Computed values

With PBEsol, with HSE06's band energies, we obtain for KLiTe (P4/nmm) (carriers: holes) an acoustic-phonon share of the inverse hole mobility 1/μ_h (nearest 5%) of 0.0 % and a valence-band DOS mass m*_DOS based on HSE06 band energies of 1.66 m₀.